SiCl₃I_ad → SiCl₃_ad + I_ad on PtSi (011) (Si-terminated, axes b < a < c)
functional: r2SCAN+rVV10//rev-vdW-DF2
remark: not checked against measurements
energy of reaction with all species adsorbed separately: -1.87 eV

SiHF* → SiH* + F* step on ruthenium/silicon-terminated CsCl-type RuSi(110)
functional: RPBE//rev-vdW-DF2
remark: not checked against measurements
energy of reaction with all species adsorbed separately: 0.77 eV

methylated amorphous SiO2 (a model of SiOCH), with 2.8 Si-CH3 and 1.4 OH per nm², reaction [C4H10O3Si]H* + RuO4 → [C4H10O3Si]ORuO2(OH)* at a full inhibitor layer of butyltrihydroxysilane (bound by Si(nBu)(OH)3 → SiC4H11O3* + H*; 2.8 per nm²), 1.45 nm² cell
functional: HSE06-D3(BJ)//r2SCAN+rVV10
remark: not checked against measurements; one patch of a glass that a learned potential made; the slab may have a lower form
energy change of reaction from isolated reactants to adsorbed products: -1.77 eV

bond scission of adsorbed CH₃CNHC that gives CH₃CNC* and H* on rhodium (111)
functional: optB88-vdW//rev-vdW-DF2
remark: not checked against measurements
energy of reaction with all species adsorbed separately: 0.11 eV

bond scission of adsorbed CNH that gives CN* and H* on molybdenum (321)
functional: RPBE//rev-vdW-DF2
remark: not checked against measurements
energy of reaction with all species adsorbed separately: -0.77 eV

*SiH₃I → *SiH₂I + *H on TaSi₂(101̄2) (Si-terminated)
functional: optB88-vdW//rev-vdW-DF2
remark: not checked against measurements
energy of reaction with all species adsorbed separately: -0.96 eV

*CH₃CCH → *CH₃CC + *H on RuAl(100) (Al-terminated)
functional: RPBE//rev-vdW-DF2
remark: not checked against measurements; the program warned about an electronic state
energy of reaction with all species adsorbed separately: 0.54 eV

bare α-Al2O3(0001), etch step *AlCl2 + HCl(g) → *AlCl2-Cl + H (on 1 O) (HCl splitting its H-Cl bond; once the site has reacted with 2 HCl), 1.37 nm² cell
functional: rev-vdW-DF2//r2SCAN+rVV10
remark: not checked against measurements; other bonds change too
ΔE from the separated reactants to the product: -2.40 eV

BSG (Si₃₀B₈O₇₂, B:Si = 4:15), reaction B-O + HF → B-F + H-O of one molecule with one B-O bond, one scissile bond (1.37 Å, chosen for a low TS), attacked B center bound to 3 O, leaving-group O to 1 B and 1 Si at 124° to the scissile bond
functional: r2SCAN+rVV10
remark: this method missed its lab check on reaction energies; the glass is a bond-switching model
reaction energy relative to the gas-phase molecule and the pristine glass (negative = exothermic): -0.79 eV

reaction Ni(dmap)2* → Ni(CH3N(CH2)CH2CH(CH3)O)(dmap)* + H* on Ni-terminated δ-Ni2Si(100) (axes b < a < c), dmap: 1-dimethylamino-2-propoxide
functional: RPBE//rev-vdW-DF2
remark: this method puts whole depositions too far uphill
energy of reaction with all species adsorbed separately: 0.04 eV

CHC* dissociation into CH* and C* on Ru(0001) with 3.9 preadsorbed N atoms per nm², supercell area of 1.02 nm²
functional: optB88-vdW//rev-vdW-DF2
remark: not checked against measurements; the layer rearranges into a higher form than its reference, and a lower one may exist; the search may have missed a lower arrangement of the layer
energy of reaction with all species adsorbed separately: 0.33 eV

the reaction Co(acac)* → Co* + acac* on Co/Si-terminated CoSi(100), acac: acetylacetonate
functional: RPBE//rev-vdW-DF2
remark: this method puts whole depositions too far uphill
energy of reaction with all species adsorbed separately: 0.46 eV

the reaction HCO* → CH* + O* on Ir(111) precovered with 7.8 O per nm², 1.03 nm² cell
functional: optB88-vdW//rev-vdW-DF2
remark: not checked against measurements
energy of reaction with all species adsorbed separately: 0.95 eV

CH₃OH(ads) → CH₃(ads) + OH(ads) on mixed-terminated (Al/Ir) IrAl(110)
functional: RPBE//rev-vdW-DF2
remark: not checked against measurements
energy of reaction with all species adsorbed separately: -0.31 eV

cyclopentadiene dehydrogenation (CpH* → (Cp)* + H*) on Ni(111)
functional: optB88-vdW//rev-vdW-DF2
remark: not checked against measurements
energy of reaction with all species adsorbed separately: -0.58 eV

the reaction SiClOC(CH3)(CHC(CH3)(O))* → SiOC(CH3)(CHC(CH3)(O))* + Cl* on Si-terminated IrSi(011) (axes b < a < c)
functional: rev-vdW-DF2
remark: not checked against measurements
energy of reaction with all species adsorbed separately: 0.39 eV

CH₃NC* + O* → CH₂NC* + OH* on W(110)
functional: r2SCAN+rVV10//rev-vdW-DF2
remark: not checked against measurements
energy of reaction with all species adsorbed separately: 1.35 eV

AlH(CH₃)Cl(ads) → AlHCl(ads) + CH₃(ads) on mixed-terminated (Al/Co) CoAl(110)
functional: RPBE//rev-vdW-DF2
remark: this method puts whole depositions too far uphill
energy of reaction with all species adsorbed separately: -0.12 eV

Y₂O₃ (amorphous), reaction Y-O + H2O → Y-OH + H-O of one molecule with one Y-O bond, at one 2.27 Å bond picked for a low product and as typical, with the attacked Y bonded to 7 O, and the leaving O to 4 Y at angles of 93°, 123° and 133° to the bond
functional: r2SCAN+rVV10
remark: this method missed its lab check on reaction energies; a learned potential made the glass; other bonds change too; the search is unsure in glasses with a metal; the attacked bond doesn't fully break
reaction energy relative to the gas-phase molecule and the pristine glass (negative = exothermic): -1.60 eV

reaction CH₂NH₂* → CH₂* + NH₂* on Si-terminated MnP-type RhSi(011) (axes b < a < c)
functional: rev-vdW-DF2
remark: not checked against measurements
energy of reaction with all species adsorbed separately: -0.40 eV

hydrogen-covered silicon (001)-2×1 surface containing rebonded SB steps, reaction SiHSiH3(g) + H* → SiH2(SiH3)* (insertion in a surface bond) at a surface Si atom that is rebonded to a step, 4.73 nm² supercell
functional: RPBE//r2SCAN+rVV10
remark: not checked against measurements; a structure isn't fully relaxed
ΔE_rxn from the separated reactants to the product: -2.33 eV

bare Ag(111), etch step Cl2(g) → 2 Cl (each on 3 Ag) (Cl2 breaking its Cl-Cl bond), 1.15 nm² cell
functional: RPBE//r2SCAN+rVV10
remark: not checked against measurements
ΔE from the separated reactants to the product: -2.50 eV

elementary step *SiHN(C(CH₃)(NCH(CH₃)₂))(CH(CH₃)₂) → *SiH + *iPr-amd on the Si termination of NiSi₂(111), iPr-amd: N,N'-diisopropylacetamidinate
functional: optB88-vdW//rev-vdW-DF2
remark: not checked against measurements
energy of reaction with all species adsorbed separately: -0.10 eV

the reaction Al(acac)(CH3)* → Al(acac)* + CH3* on Al-terminated θ-CuAl2(001), acac: acetylacetonate
functional: RPBE//rev-vdW-DF2
remark: this method puts whole depositions too far uphill; the surface itself rearranges
energy of reaction with all species adsorbed separately: 0.91 eV

adsorbed Si₂H₆ + adsorbed Br → adsorbed SiH₃SiH₂ + adsorbed HBr on Si-terminated C54-TiSi₂(111)
functional: r2SCAN+rVV10//rev-vdW-DF2
remark: not checked against measurements
energy of reaction with all species adsorbed separately: 0.91 eV

N(CH₃)₂ transfer from adsorbed Al(N(CH₃)₂)Br to the Al/Sc-terminated Al₃Sc(111) surface leaving adsorbed AlBr
functional: RPBE//rev-vdW-DF2
remark: this method puts whole depositions too far uphill
energy of reaction with all species adsorbed separately: 0.29 eV

bond scission of adsorbed CH₂C(O)O that gives CH₂CO* and O* on copper (111)
functional: r2SCAN+rVV10//rev-vdW-DF2
remark: not checked against measurements
energy of reaction with all species adsorbed separately: 1.24 eV

amorphous HfO2 with 6.7 OH per nm², reaction BuSH → SBu* + H* (by S-H scission; BuSH = butanethiol), 1.19 nm² cell
functional: HSE06-D3(BJ)//r2SCAN+rVV10
remark: not checked against measurements; one patch of a glass that a learned potential made; the product is barely a minimum
energy change of reaction from isolated reactants to adsorbed products: -0.99 eV

elementary step Al(N(CH₃)₂)3Cl* → Al(N(CH₃)₂)2Cl* + N(CH₃)₂* over the Al–Ni-terminated (110) surface of NiAl
functional: RPBE//rev-vdW-DF2
remark: this method puts whole depositions too far uphill
energy of reaction with all species adsorbed separately: -0.68 eV

SiH₂OC(CH₃)(CHC(CH₃)(O))* → SiHOC(CH₃)(CHC(CH₃)(O))* + H* on Co/Si-terminated CoSi₂(110)
functional: RPBE//rev-vdW-DF2
remark: not checked against measurements
energy of reaction with all species adsorbed separately: 0.16 eV

the reaction CCHCHCHC* → CHCHCHC* + C* on Al-terminated γ-TiAl(110)
functional: rev-vdW-DF2
remark: not checked against measurements
energy of reaction with all species adsorbed separately: 0.16 eV

elementary step TaNBr₂* → TaBr₂* + N* over the nitrogen-terminated (101̄1) facet of ε-phase TaN
functional: optB88-vdW//rev-vdW-DF2
remark: this method puts whole depositions too far uphill
energy of reaction with all species adsorbed separately: 1.20 eV